First-principles data

crystal	space group	functional	net magnetization [μ_B/atom]
hafnium chromium phosphide HfCrP	Pnma	r2SCAN meta-GGA	0.00